Relaxed structures from a DFT study of adsorbed atomic N on the (110) surface of RuAl (Pm-3m); unreconstructed, with the step along [1-11], on the vicinal (5 4 -1) surface with terraces 10.9 Å wide, one N per 10.3 Å of step

They can include metastable forms, forms that only their symmetry keeps from distorting, and reference structures, such as a clean host or a free molecule. Many lattices were held, and may come from another functional.

A slab (46 Al, 1 N and 46 Ru atoms), relaxed in PBEsol with the first 44 atoms held:
93
Lattice="10.3147 0 0 0 11.1412 0 0 0 24.1" pbc="T T F"
Al 0.86 7.162 5.496
Ru 3.438 7.162 5.496
Al 6.017 7.162 5.496
Ru 8.596 7.162 5.496
Ru 1.719 9.55 5.955
Al 4.298 9.55 5.955
Ru 6.876 9.55 5.955
Al 9.455 9.55 5.955
Ru 0 0.796 6.415
Al 2.579 0.796 6.415
Ru 5.157 0.796 6.415
Al 7.736 0.796 6.415
Al 0.86 3.183 6.874
Ru 3.438 3.183 6.874
Al 6.017 3.183 6.874
Ru 8.596 3.183 6.874
Ru 1.719 5.571 7.334
Al 4.298 5.571 7.334
Ru 6.876 5.571 7.334
Al 9.455 5.571 7.334
Ru 0 7.958 7.793
Al 2.579 7.958 7.793
Ru 5.157 7.958 7.793
Al 7.736 7.958 7.793
Al 0.86 10.345 8.253
Ru 3.438 10.345 8.253
Al 6.017 10.345 8.253
Ru 8.596 10.345 8.253
Ru 1.719 1.592 8.712
Al 4.298 1.592 8.712
Ru 6.876 1.592 8.712
Al 9.455 1.592 8.712
Ru 0 3.979 9.172
Al 2.579 3.979 9.172
Ru 5.157 3.979 9.172
Al 7.736 3.979 9.172
Al 0.86 6.366 9.631
Ru 3.438 6.366 9.631
Al 6.017 6.366 9.631
Ru 8.596 6.366 9.631
Ru 1.719 8.754 10.091
Al 4.298 8.754 10.091
Ru 6.876 8.754 10.091
Al 9.455 8.754 10.091
Ru 5.143 11.136 10.539
Al 7.73 11.133 10.535
Ru 10.308 11.135 10.536
Al 2.571 11.131 10.551
Al 0.858 2.37 10.982
Ru 3.431 2.376 10.981
Al 6.008 2.374 10.978
Ru 8.587 2.389 10.975
Ru 1.674 4.775 11.463
Al 4.251 4.783 11.492
Ru 6.835 4.776 11.469
Al 9.412 4.794 11.495
Al 2.576 7.137 11.893
Al 7.714 7.144 11.933
Ru 5.13 7.156 11.916
Ru 10.299 7.168 11.947
Al 0.833 9.54 12.356
Ru 3.395 9.533 12.406
Al 5.989 9.536 12.36
Ru 8.585 9.548 12.388
Ru 1.682 0.758 12.847
Al 4.276 0.783 12.837
Ru 6.845 0.772 12.8
Al 9.416 0.813 12.798
Al 2.58 3.146 13.192
Al 7.741 3.123 13.206
Ru 0.006 3.176 13.238
Ru 5.161 3.179 13.241
Al 0.744 5.589 13.795
Al 5.908 5.608 13.777
Ru 8.459 5.528 13.894
Ru 3.295 5.579 13.882
Al 4.285 7.931 14.21
Al 9.345 7.885 14.183
Ru 6.835 7.984 14.196
Ru 1.678 7.988 14.27
Ru 5.195 10.318 14.644
Ru 0.005 10.286 14.697
Al 2.701 10.442 14.74
Al 7.741 10.353 14.682
Al 0.802 1.581 15.083
Al 5.973 1.556 15.092
Ru 8.572 1.599 15.091
Ru 3.401 1.693 15.1
Ru 1.89 3.902 15.427
Ru 7.044 3.906 15.422
Al 9.63 3.904 15.533
Al 4.494 3.974 15.52
N 1.275 9.243 15.559

A slab (46 Al, 1 N and 46 Ru atoms), relaxed in PBEsol with the first 44 atoms held:
93
Lattice="10.3147 0 0 0 11.1412 0 0 0 24.1" pbc="T T F"
Al 0.86 7.162 5.496
Ru 3.438 7.162 5.496
Al 6.017 7.162 5.496
Ru 8.596 7.162 5.496
Ru 1.719 9.55 5.955
Al 4.298 9.55 5.955
Ru 6.876 9.55 5.955
Al 9.455 9.55 5.955
Ru 0 0.796 6.415
Al 2.579 0.796 6.415
Ru 5.157 0.796 6.415
Al 7.736 0.796 6.415
Al 0.86 3.183 6.874
Ru 3.438 3.183 6.874
Al 6.017 3.183 6.874
Ru 8.596 3.183 6.874
Ru 1.719 5.571 7.334
Al 4.298 5.571 7.334
Ru 6.876 5.571 7.334
Al 9.455 5.571 7.334
Ru 0 7.958 7.793
Al 2.579 7.958 7.793
Ru 5.157 7.958 7.793
Al 7.736 7.958 7.793
Al 0.86 10.345 8.253
Ru 3.438 10.345 8.253
Al 6.017 10.345 8.253
Ru 8.596 10.345 8.253
Ru 1.719 1.592 8.712
Al 4.298 1.592 8.712
Ru 6.876 1.592 8.712
Al 9.455 1.592 8.712
Ru 0 3.979 9.172
Al 2.579 3.979 9.172
Ru 5.157 3.979 9.172
Al 7.736 3.979 9.172
Al 0.86 6.366 9.631
Ru 3.438 6.366 9.631
Al 6.017 6.366 9.631
Ru 8.596 6.366 9.631
Ru 1.719 8.754 10.091
Al 4.298 8.754 10.091
Ru 6.876 8.754 10.091
Al 9.455 8.754 10.091
Ru 10.301 0.008 10.525
Al 2.578 11.131 10.529
Ru 5.152 11.133 10.537
Al 7.729 11.135 10.532
Al 0.856 2.389 10.973
Ru 3.429 2.381 10.98
Al 6.008 2.379 10.981
Ru 8.587 2.381 10.988
Ru 1.691 4.793 11.485
Al 4.266 4.784 11.463
Ru 6.841 4.776 11.465
Al 9.414 4.781 11.498
Al 7.73 7.138 11.922
Al 2.576 7.154 11.904
Ru 5.125 7.154 11.948
Ru 0.003 7.159 11.956
Al 0.806 9.581 12.323
Ru 3.395 9.534 12.4
Al 5.993 9.539 12.38
Ru 8.557 9.535 12.363
Ru 1.699 0.781 12.79
Al 4.279 0.788 12.811
Ru 6.85 0.779 12.797
Al 9.43 0.755 12.831
Al 2.559 3.137 13.208
Al 7.724 3.142 13.222
Ru 10.302 3.136 13.24
Ru 5.133 3.202 13.24
Al 0.722 5.512 13.755
Al 5.947 5.593 13.774
Ru 8.481 5.545 13.892
Ru 3.31 5.598 13.991
Al 9.445 7.912 14.24
Ru 1.711 7.964 14.219
Ru 6.929 7.963 14.195
Al 4.44 8.067 14.257
Ru 0.025 10.277 14.641
Al 7.757 10.345 14.677
Al 2.589 10.402 14.657
Ru 5.182 10.414 14.658
Al 0.793 1.509 15.084
Ru 3.402 1.624 15.074
Al 5.985 1.61 15.083
Ru 8.557 1.598 15.083
N 2.992 7.058 15.15
Ru 1.828 3.817 15.459
Al 4.458 3.881 15.544
Ru 7.01 3.924 15.452
Al 9.592 3.883 15.53

A slab (46 Al, 1 N and 46 Ru atoms), relaxed in PBEsol with the first 44 atoms held:
93
Lattice="10.3147 0 0 0 11.1412 0 0 0 24.1" pbc="T T F"
Al 0.86 7.162 5.496
Ru 3.438 7.162 5.496
Al 6.017 7.162 5.496
Ru 8.596 7.162 5.496
Ru 1.719 9.55 5.955
Al 4.298 9.55 5.955
Ru 6.876 9.55 5.955
Al 9.455 9.55 5.955
Ru 0 0.796 6.415
Al 2.579 0.796 6.415
Ru 5.157 0.796 6.415
Al 7.736 0.796 6.415
Al 0.86 3.183 6.874
Ru 3.438 3.183 6.874
Al 6.017 3.183 6.874
Ru 8.596 3.183 6.874
Ru 1.719 5.571 7.334
Al 4.298 5.571 7.334
Ru 6.876 5.571 7.334
Al 9.455 5.571 7.334
Ru 0 7.958 7.793
Al 2.579 7.958 7.793
Ru 5.157 7.958 7.793
Al 7.736 7.958 7.793
Al 0.86 10.345 8.253
Ru 3.438 10.345 8.253
Al 6.017 10.345 8.253
Ru 8.596 10.345 8.253
Ru 1.719 1.592 8.712
Al 4.298 1.592 8.712
Ru 6.876 1.592 8.712
Al 9.455 1.592 8.712
Ru 0 3.979 9.172
Al 2.579 3.979 9.172
Ru 5.157 3.979 9.172
Al 7.736 3.979 9.172
Al 0.86 6.366 9.631
Ru 3.438 6.366 9.631
Al 6.017 6.366 9.631
Ru 8.596 6.366 9.631
Ru 1.719 8.754 10.091
Al 4.298 8.754 10.091
Ru 6.876 8.754 10.091
Al 9.455 8.754 10.091
Al 2.571 -0.001 10.543
Ru 5.157 11.13 10.526
Al 7.737 11.137 10.531
Ru 10.309 11.138 10.543
Al 0.86 2.373 11
Ru 3.432 2.381 10.985
Al 6.015 2.379 10.981
Ru 8.599 2.381 10.986
Ru 1.684 4.773 11.463
Al 4.261 4.775 11.494
Ru 6.846 4.78 11.462
Al 9.423 4.778 11.502
Al 2.559 7.142 11.927
Ru 5.128 7.156 11.912
Al 7.713 7.154 11.927
Ru 10.282 7.164 11.909
Al 0.836 9.546 12.374
Ru 3.408 9.533 12.36
Al 5.988 9.538 12.374
Ru 8.568 9.547 12.366
Al 4.3 0.757 12.778
Ru 6.868 0.775 12.798
Al 9.444 0.782 12.843
Ru 1.722 0.783 12.856
Al 2.595 3.158 13.22
Al 7.752 3.151 13.204
Ru 5.161 3.145 13.26
Ru 0.033 3.173 13.298
Al 0.759 5.615 13.75
Al 5.928 5.601 13.767
Ru 3.322 5.556 13.878
Ru 8.471 5.572 13.874
Al 4.281 7.938 14.218
Al 9.428 7.925 14.214
Ru 1.702 7.962 14.191
Ru 6.858 7.982 14.188
Ru 5.122 10.344 14.648
Ru 10.28 10.283 14.646
Al 2.559 10.311 14.651
Al 7.714 10.364 14.676
Al 0.718 1.464 15.136
Al 5.988 1.541 15.097
Ru 3.439 1.605 15.14
Ru 8.525 1.646 15.102
Ru 7.013 3.898 15.431
Ru 1.857 3.884 15.526
Al 4.5 3.999 15.499
Al 9.57 3.975 15.517
N 2.149 2.247 16.306

A slab (46 Al, 1 N and 46 Ru atoms), relaxed in PBEsol with the first 44 atoms held:
93
Lattice="10.3147 0 0 0 11.1412 0 0 0 24.1" pbc="T T F"
Al 0.86 7.162 5.496
Ru 3.438 7.162 5.496
Al 6.017 7.162 5.496
Ru 8.596 7.162 5.496
Ru 1.719 9.55 5.955
Al 4.298 9.55 5.955
Ru 6.876 9.55 5.955
Al 9.455 9.55 5.955
Ru 0 0.796 6.415
Al 2.579 0.796 6.415
Ru 5.157 0.796 6.415
Al 7.736 0.796 6.415
Al 0.86 3.183 6.874
Ru 3.438 3.183 6.874
Al 6.017 3.183 6.874
Ru 8.596 3.183 6.874
Ru 1.719 5.571 7.334
Al 4.298 5.571 7.334
Ru 6.876 5.571 7.334
Al 9.455 5.571 7.334
Ru 0 7.958 7.793
Al 2.579 7.958 7.793
Ru 5.157 7.958 7.793
Al 7.736 7.958 7.793
Al 0.86 10.345 8.253
Ru 3.438 10.345 8.253
Al 6.017 10.345 8.253
Ru 8.596 10.345 8.253
Ru 1.719 1.592 8.712
Al 4.298 1.592 8.712
Ru 6.876 1.592 8.712
Al 9.455 1.592 8.712
Ru 0 3.979 9.172
Al 2.579 3.979 9.172
Ru 5.157 3.979 9.172
Al 7.736 3.979 9.172
Al 0.86 6.366 9.631
Ru 3.438 6.366 9.631
Al 6.017 6.366 9.631
Ru 8.596 6.366 9.631
Ru 1.719 8.754 10.091
Al 4.298 8.754 10.091
Ru 6.876 8.754 10.091
Al 9.455 8.754 10.091
Al 2.57 11.138 10.529
Ru 5.147 11.139 10.539
Al 7.727 11.128 10.531
Ru 10.301 11.138 10.534
Al 0.85 2.38 10.976
Ru 3.417 2.388 11
Al 5.993 2.384 10.993
Ru 8.578 2.375 10.973
Ru 1.676 4.771 11.473
Al 4.255 4.782 11.497
Ru 6.833 4.78 11.467
Al 9.412 4.785 11.494
Al 2.565 7.147 11.908
Al 7.723 7.149 11.923
Ru 10.294 7.147 11.936
Ru 5.135 7.158 11.911
Al 0.827 9.543 12.37
Ru 3.404 9.542 12.359
Al 5.986 9.536 12.367
Ru 8.562 9.542 12.379
Ru 1.697 0.79 12.796
Al 4.276 0.782 12.822
Ru 6.855 0.773 12.8
Al 9.437 0.775 12.82
Al 7.732 3.143 13.19
Ru 0.001 3.163 13.249
Al 2.581 3.177 13.276
Ru 5.15 3.182 13.283
Al 0.787 5.562 13.824
Ru 3.345 5.621 13.833
Al 5.921 5.606 13.783
Ru 8.468 5.555 13.879
Al 9.466 7.933 14.229
Ru 1.741 7.969 14.167
Al 4.319 7.969 14.203
Ru 6.894 7.976 14.185
Ru 5.157 10.336 14.641
Ru 10.3 10.341 14.643
Al 2.565 10.351 14.655
Al 7.729 10.357 14.684
Al 0.837 1.555 15.101
Ru 3.435 1.568 15.06
Al 5.984 1.551 15.093
Ru 8.56 1.626 15.065
Ru 7.061 3.892 15.418
Al 9.616 3.944 15.545
Ru 1.831 3.905 15.603
Al 4.513 3.949 15.613
N 3.073 4.378 16.745

A slab (46 Al, 1 N and 46 Ru atoms), relaxed in PBEsol with the first 44 atoms held:
93
Lattice="10.3147 0 0 0 11.1412 0 0 0 24.1" pbc="T T F"
Al 0.86 7.162 5.496
Ru 3.438 7.162 5.496
Al 6.017 7.162 5.496
Ru 8.596 7.162 5.496
Ru 1.719 9.55 5.955
Al 4.298 9.55 5.955
Ru 6.876 9.55 5.955
Al 9.455 9.55 5.955
Ru 0 0.796 6.415
Al 2.579 0.796 6.415
Ru 5.157 0.796 6.415
Al 7.736 0.796 6.415
Al 0.86 3.183 6.874
Ru 3.438 3.183 6.874
Al 6.017 3.183 6.874
Ru 8.596 3.183 6.874
Ru 1.719 5.571 7.334
Al 4.298 5.571 7.334
Ru 6.876 5.571 7.334
Al 9.455 5.571 7.334
Ru 0 7.958 7.793
Al 2.579 7.958 7.793
Ru 5.157 7.958 7.793
Al 7.736 7.958 7.793
Al 0.86 10.345 8.253
Ru 3.438 10.345 8.253
Al 6.017 10.345 8.253
Ru 8.596 10.345 8.253
Ru 1.719 1.592 8.712
Al 4.298 1.592 8.712
Ru 6.876 1.592 8.712
Al 9.455 1.592 8.712
Ru 0 3.979 9.172
Al 2.579 3.979 9.172
Ru 5.157 3.979 9.172
Al 7.736 3.979 9.172
Al 0.86 6.366 9.631
Ru 3.438 6.366 9.631
Al 6.017 6.366 9.631
Ru 8.596 6.366 9.631
Ru 1.719 8.754 10.091
Al 4.298 8.754 10.091
Ru 6.876 8.754 10.091
Al 9.455 8.754 10.091
Al 2.57 11.138 10.532
Ru 5.149 11.137 10.532
Al 7.737 11.135 10.533
Ru 10.307 11.13 10.55
Al 0.855 2.37 10.977
Ru 3.437 2.386 10.98
Al 6.013 2.374 10.974
Ru 8.589 2.384 10.983
Ru 1.677 4.776 11.457
Al 4.252 4.793 11.494
Ru 6.834 4.775 11.469
Al 9.411 4.789 11.496
Al 2.563 7.147 11.932
Al 7.726 7.137 11.919
Ru 5.137 7.162 11.918
Ru 10.29 7.158 11.92
Al 0.826 9.531 12.379
Ru 3.399 9.544 12.361
Ru 8.563 9.536 12.402
Al 5.97 9.551 12.372
Ru 1.693 0.764 12.826
Al 4.286 0.769 12.827
Ru 6.861 0.78 12.799
Al 9.432 0.783 12.826
Al 7.74 3.144 13.215
Ru 0.001 3.168 13.234
Al 2.577 3.157 13.204
Ru 5.154 3.167 13.23
Al 0.765 5.591 13.774
Al 5.916 5.587 13.777
Ru 3.321 5.566 13.883
Ru 8.472 5.57 13.892
Al 4.286 7.944 14.213
Al 9.456 7.922 14.208
Ru 1.719 7.977 14.187
Ru 6.87 7.97 14.167
Ru 5.146 10.323 14.658
Al 2.595 10.357 14.662
Al 7.703 10.37 14.662
Al 0.81 1.583 15.067
Ru 3.405 1.636 15.073
Al 5.971 1.553 15.077
Ru 8.559 1.62 15.082
Ru 10.303 10.255 15.071
Ru 1.869 3.899 15.438
Ru 7.02 3.902 15.43
Al 4.465 3.931 15.512
Al 9.615 3.926 15.511
N 10.295 9.929 16.683

A slab (46 Al, 1 N and 46 Ru atoms), relaxed in PBEsol with the first 44 atoms held:
93
Lattice="10.3147 0 0 0 11.1412 0 0 0 24.1" pbc="T T F"
Al 0.86 7.162 5.496
Ru 3.438 7.162 5.496
Al 6.017 7.162 5.496
Ru 8.596 7.162 5.496
Ru 1.719 9.55 5.955
Al 4.298 9.55 5.955
Ru 6.876 9.55 5.955
Al 9.455 9.55 5.955
Ru 0 0.796 6.415
Al 2.579 0.796 6.415
Ru 5.157 0.796 6.415
Al 7.736 0.796 6.415
Al 0.86 3.183 6.874
Ru 3.438 3.183 6.874
Al 6.017 3.183 6.874
Ru 8.596 3.183 6.874
Ru 1.719 5.571 7.334
Al 4.298 5.571 7.334
Ru 6.876 5.571 7.334
Al 9.455 5.571 7.334
Ru 0 7.958 7.793
Al 2.579 7.958 7.793
Ru 5.157 7.958 7.793
Al 7.736 7.958 7.793
Al 0.86 10.345 8.253
Ru 3.438 10.345 8.253
Al 6.017 10.345 8.253
Ru 8.596 10.345 8.253
Ru 1.719 1.592 8.712
Al 4.298 1.592 8.712
Ru 6.876 1.592 8.712
Al 9.455 1.592 8.712
Ru 0 3.979 9.172
Al 2.579 3.979 9.172
Ru 5.157 3.979 9.172
Al 7.736 3.979 9.172
Al 0.86 6.366 9.631
Ru 3.438 6.366 9.631
Al 6.017 6.366 9.631
Ru 8.596 6.366 9.631
Ru 1.719 8.754 10.091
Al 4.298 8.754 10.091
Ru 6.876 8.754 10.091
Al 9.455 8.754 10.091
Al 2.57 11.138 10.542
Ru 5.153 11.13 10.527
Al 7.735 11.132 10.525
Ru 10.305 11.138 10.539
Al 0.861 2.376 10.985
Ru 3.434 2.382 10.979
Al 6.004 2.382 10.988
Ru 8.589 2.377 10.981
Ru 1.676 4.775 11.457
Al 4.254 4.778 11.506
Ru 6.835 4.775 11.467
Al 9.412 4.779 11.502
Al 2.555 7.145 11.919
Al 7.707 7.147 11.934
Ru 5.119 7.152 11.915
Ru 10.276 7.163 11.909
Al 0.831 9.549 12.373
Ru 3.402 9.534 12.367
Al 5.983 9.53 12.374
Ru 8.562 9.545 12.368
Ru 1.719 0.792 12.842
Al 4.297 0.764 12.784
Ru 6.86 0.771 12.79
Al 9.434 0.771 12.841
Al 7.743 3.139 13.193
Al 2.595 3.161 13.201
Ru 0.027 3.167 13.274
Ru 5.148 3.159 13.289
Al 0.75 5.614 13.743
Al 5.923 5.614 13.765
Ru 3.31 5.579 13.893
Ru 8.469 5.555 13.891
Al 9.437 7.923 14.215
Ru 1.718 7.967 14.179
Al 4.292 7.954 14.22
Ru 6.87 7.993 14.196
Ru 10.285 10.292 14.65
Ru 5.128 10.352 14.645
Al 2.548 10.323 14.687
Al 7.722 10.369 14.681
Al 0.75 1.499 15.075
Al 5.994 1.542 15.063
Ru 3.407 1.592 15.134
Ru 8.538 1.645 15.099
Ru 7.061 3.907 15.413
Ru 1.862 3.866 15.473
Al 9.627 3.932 15.554
Al 4.549 4.04 15.57
N 3.147 2.933 16.422

A slab (46 Al, 1 N and 46 Ru atoms), relaxed in PBEsol with the first 44 atoms held:
93
Lattice="10.3147 0 0 0 11.1412 0 0 0 24.1" pbc="T T F"
Al 0.86 7.162 5.496
Ru 3.438 7.162 5.496
Al 6.017 7.162 5.496
Ru 8.596 7.162 5.496
Ru 1.719 9.55 5.955
Al 4.298 9.55 5.955
Ru 6.876 9.55 5.955
Al 9.455 9.55 5.955
Ru 0 0.796 6.415
Al 2.579 0.796 6.415
Ru 5.157 0.796 6.415
Al 7.736 0.796 6.415
Al 0.86 3.183 6.874
Ru 3.438 3.183 6.874
Al 6.017 3.183 6.874
Ru 8.596 3.183 6.874
Ru 1.719 5.571 7.334
Al 4.298 5.571 7.334
Ru 6.876 5.571 7.334
Al 9.455 5.571 7.334
Ru 0 7.958 7.793
Al 2.579 7.958 7.793
Ru 5.157 7.958 7.793
Al 7.736 7.958 7.793
Al 0.86 10.345 8.253
Ru 3.438 10.345 8.253
Al 6.017 10.345 8.253
Ru 8.596 10.345 8.253
Ru 1.719 1.592 8.712
Al 4.298 1.592 8.712
Ru 6.876 1.592 8.712
Al 9.455 1.592 8.712
Ru 0 3.979 9.172
Al 2.579 3.979 9.172
Ru 5.157 3.979 9.172
Al 7.736 3.979 9.172
Al 0.86 6.366 9.631
Ru 3.438 6.366 9.631
Al 6.017 6.366 9.631
Ru 8.596 6.366 9.631
Ru 1.719 8.754 10.091
Al 4.298 8.754 10.091
Ru 6.876 8.754 10.091
Al 9.455 8.754 10.091
Al 2.573 11.135 10.535
Ru 5.151 11.138 10.537
Al 7.737 11.129 10.534
Ru 10.309 11.134 10.537
Al 0.861 2.371 10.979
Ru 3.436 2.382 10.981
Al 6.012 2.381 10.973
Ru 8.591 2.389 10.974
Ru 1.684 4.777 11.454
Al 4.261 4.789 11.491
Ru 6.844 4.777 11.465
Al 9.42 4.791 11.495
Al 2.575 7.138 11.891
Al 7.721 7.149 11.935
Ru 5.132 7.161 11.919
Ru 10.301 7.161 11.957
Al 0.833 9.54 12.355
Ru 3.389 9.542 12.394
Al 5.986 9.541 12.362
Ru 8.585 9.545 12.405
Ru 1.689 0.761 12.826
Al 4.285 0.792 12.837
Ru 6.849 0.778 12.791
Al 9.42 0.809 12.798
Al 7.746 3.126 13.206
Ru 0.011 3.164 13.238
Al 2.585 3.158 13.198
Ru 5.168 3.18 13.237
Al 0.771 5.561 13.765
Al 5.917 5.615 13.775
Ru 8.471 5.524 13.89
Ru 3.314 5.596 13.869
Al 4.283 7.955 14.237
Ru 6.825 7.996 14.195
Al 9.327 7.849 14.251
Ru 1.706 8 14.268
Ru 0.03 10.29 14.698
Ru 5.189 10.332 14.652
Al 2.677 10.447 14.67
Al 7.733 10.384 14.654
Al 0.822 1.557 15.106
Al 5.976 1.564 15.089
Ru 8.58 1.605 15.089
Ru 3.409 1.691 15.096
Ru 1.883 3.89 15.44
Ru 7.038 3.91 15.418
N 0.437 8.641 15.446
Al 9.633 3.906 15.528
Al 4.481 3.989 15.507

A slab (46 Al, 1 N and 46 Ru atoms), relaxed in PBEsol with the first 44 atoms held:
93
Lattice="10.3147 0 0 0 11.1412 0 0 0 24.1" pbc="T T F"
Al 0.86 7.162 5.496
Ru 3.438 7.162 5.496
Al 6.017 7.162 5.496
Ru 8.596 7.162 5.496
Ru 1.719 9.55 5.955
Al 4.298 9.55 5.955
Ru 6.876 9.55 5.955
Al 9.455 9.55 5.955
Ru 0 0.796 6.415
Al 2.579 0.796 6.415
Ru 5.157 0.796 6.415
Al 7.736 0.796 6.415
Al 0.86 3.183 6.874
Ru 3.438 3.183 6.874
Al 6.017 3.183 6.874
Ru 8.596 3.183 6.874
Ru 1.719 5.571 7.334
Al 4.298 5.571 7.334
Ru 6.876 5.571 7.334
Al 9.455 5.571 7.334
Ru 0 7.958 7.793
Al 2.579 7.958 7.793
Ru 5.157 7.958 7.793
Al 7.736 7.958 7.793
Al 0.86 10.345 8.253
Ru 3.438 10.345 8.253
Al 6.017 10.345 8.253
Ru 8.596 10.345 8.253
Ru 1.719 1.592 8.712
Al 4.298 1.592 8.712
Ru 6.876 1.592 8.712
Al 9.455 1.592 8.712
Ru 0 3.979 9.172
Al 2.579 3.979 9.172
Ru 5.157 3.979 9.172
Al 7.736 3.979 9.172
Al 0.86 6.366 9.631
Ru 3.438 6.366 9.631
Al 6.017 6.366 9.631
Ru 8.596 6.366 9.631
Ru 1.719 8.754 10.091
Al 4.298 8.754 10.091
Ru 6.876 8.754 10.091
Al 9.455 8.754 10.091
Al 2.569 11.136 10.544
Ru 5.149 11.136 10.54
Al 7.732 11.129 10.531
Ru 10.306 11.134 10.541
Al 0.849 2.374 10.988
Ru 3.418 2.381 10.997
Al 6.004 2.375 10.978
Ru 8.584 2.371 10.986
Ru 1.688 4.773 11.467
Al 4.264 4.766 11.45
Ru 6.842 4.772 11.462
Al 9.405 4.771 11.477
Ru 5.111 7.146 11.918
Al 7.704 7.15 11.916
Al 2.547 7.157 11.924
Ru 10.278 7.167 11.927
Al 0.834 9.537 12.388
Ru 3.4 9.531 12.381
Al 5.993 9.528 12.375
Ru 8.569 9.534 12.377
Ru 1.688 0.782 12.82
Al 4.265 0.78 12.825
Ru 6.851 0.766 12.795
Al 9.434 0.765 12.841
Al 7.726 3.13 13.219
Ru 5.144 3.182 13.233
Al 2.573 3.155 13.268
Ru 10.303 3.152 13.261
Al 0.613 5.537 13.666
Al 5.919 5.6 13.786
Ru 3.411 5.611 13.853
Ru 8.411 5.564 13.877
Al 9.459 7.937 14.245
Al 4.353 8.013 14.187
Ru 6.902 7.964 14.194
Ru 1.737 7.814 14.312
Ru 0.011 10.315 14.656
Al 2.569 10.317 14.676
Al 7.743 10.348 14.68
Ru 5.162 10.361 14.651
Al 0.838 1.582 15.136
Ru 3.403 1.575 15.092
Al 5.984 1.57 15.075
Ru 8.563 1.605 15.095
N 1.947 6.049 15.102
Ru 6.979 3.911 15.438
Al 4.391 3.838 15.506
Al 9.538 3.931 15.52
Ru 1.778 4.133 15.463
